Calculated properties

Co2Si/c-BN(110) interface
functional: r2SCAN with HSE06 band edges
remark: this method failed its lab check
electron injection barrier: 2.93 eV
hole injection barrier: 2.85 eV

TiAl(110) (P4/mmm) on top of PbZrO3(100) (Pbam)
functional: r2SCAN+rVV10 with HSE06 band edges
remark: this method failed a lab check: a barrier's change between two metals on one substrate
electron injection barrier: 1.66 eV
hole injection barrier: 1.87 eV

ErS/GaN(0001) interface
functional: r2SCAN with HSE06 band edges
remark: this method failed its lab check; 4f levels left out
electron injection barrier: 1.24 eV
hole injection barrier: 1.92 eV

Cu(110) (Fm-3m) on top of BaTiO3(11-20) (R3m)
functional: r2SCAN+rVV10 with HSE06 band edges
remark: this method failed a lab check: a barrier's change between two metals on one substrate
electron injection barrier: 0.21 eV
hole injection barrier: 3.46 eV

TiGa3/O-terminated diamond(110) interface
functional: r2SCAN with HSE06 band edges
remark: this method failed its lab check
electron injection barrier: 3.17 eV
hole injection barrier: 2.13 eV

Ta5Si3/GaN(0001) interface
functional: r2SCAN with HSE06 band edges
remark: this method failed its lab check
electron injection barrier: 1.07 eV
hole injection barrier: 2.09 eV

HfGa2/InAlAs2(001) interface
functional: r2SCAN with HSE06 band edges
remark: this method failed its lab check
electron injection barrier: 0.53 eV
hole injection barrier: 0.83 eV

YAg/GaN(10-10) interface
functional: r2SCAN with HSE06 band edges
remark: this method failed its lab check
electron injection barrier: 0.91 eV
hole injection barrier: 2.24 eV

ErSi/diamond(110) interface
functional: r2SCAN with HSE06 band edges
remark: this method failed its lab check; 4f levels left out
electron injection barrier: 4.10 eV
hole injection barrier: 1.20 eV

α-FeSi2/InAlAs2(001) interface
functional: r2SCAN with HSE06 band edges
remark: this method failed a lab check: a barrier's change between two contacts on one III–V crystal; this method failed a lab check: a barrier's change between two nitrides or other such compounds on Si or Ge
electron injection barrier: 0.45 eV
hole injection barrier: 0.91 eV

Hf(10-11) (P6_3/mmc) on top of ZnSe(110) (F-43m)
functional: r2SCAN+rVV10 with HSE06 band edges
remark: this method failed a lab check: a barrier's change between two metals on one substrate
electron injection barrier: 0.23 eV
hole injection barrier: 2.11 eV

NbP(101) (I4_1md) on top of GaSb(110) (F-43m)
functional: r2SCAN+rVV10 with HSE06 band edges
remark: this method failed a lab check: a barrier's change between two metals on one substrate
electron injection barrier: 0.22 eV
hole injection barrier: 0.39 eV

Ni(111)–CaWO4(001) interface
functional: r2SCAN+rVV10 with HSE06 band edges
electron injection barrier: 1.52 eV

Cu(001)–Ca-terminated CaSnO3(010) interface
functional: r2SCAN+rVV10 with HSE06 band edges
electron injection barrier: 0.53 eV

P-3m1 Ni2In3(0001) on Pnma MoO3(100)
functional: r2SCAN+rVV10 with HSE06 band edges
remark: this method failed a lab check: a barrier's change between two metals on one substrate
electron injection barrier: 0.24 eV
hole injection barrier: 2.97 eV

Rh2Sb/Ge(001) interface
functional: r2SCAN with HSE06 band edges
remark: this method failed its lab check
electron injection barrier: 0.59 eV
hole injection barrier: 0.07 eV

I4/mmm In(101) on P-4m2 AlInP2(100) [zincblende (110)]
functional: r2SCAN+rVV10 with HSE06 band edges
remark: this method failed a lab check: a barrier's change between two metals on one substrate
electron injection barrier: 1.27 eV
hole injection barrier: 0.91 eV

NiSi2(111) contact to 1L-GaS
functional: r2SCAN+rVV10 with HSE06 band edges
remark: this method failed a lab check: a barrier's change between two contacts, against spectra
electron injection barrier: 0.908 eV
hole injection barrier: 2.366 eV

Pt(110) contact to 1L-WSSe (S side down)
functional: r2SCAN+rVV10 with HSE06 band edges
remark: this method failed a lab check: a barrier's change between two contacts, against spectra
electron injection barrier: 0.862 eV
hole injection barrier: 1.068 eV

Pd3P on O-terminated diamond(110)
functional: r2SCAN with HSE06 band edges
remark: this method failed its lab check
electron injection barrier: 3.27 eV
hole injection barrier: 2.03 eV

Zr5Te4 on AlGaN2(10-10)
functional: r2SCAN with HSE06 band edges
remark: this method failed its lab check
electron injection barrier: 1.48 eV
hole injection barrier: 2.70 eV

Cmcm NbB(010) on Fm-3m BaF2(110)
functional: r2SCAN+rVV10 with HSE06 band edges
remark: this method failed a lab check: a barrier's change between two metals on one substrate
electron injection barrier: 1.85 eV
hole injection barrier: 6.98 eV

YGa6/3C-SiC(001) interface
functional: r2SCAN with HSE06 band edges
remark: this method failed its lab check
electron injection barrier: 0.37 eV
hole injection barrier: 1.85 eV

TaS2 on SiGe(110)
functional: r2SCAN with HSE06 band edges
remark: this method failed its lab check
electron injection barrier: 0.28 eV
hole injection barrier: 0.75 eV